Y2ZnSn in P21/m, (100) surface, 11.2 Å film
functional: HSE06 hybrid DFT
work function: 3.82 eV